Q: What does r2SCAN meta-GGA give for Al2 Co1 Pt2 Ru1 Ti2 (space group No. 21) (remark: doubtful: the cell and its end members may not have kept one structure)?
A: The enthalpy of mixing ΔH_mix from the I-4m2 end members TiCoPtAl and TiRuPtAl is -27.61 meV per atom.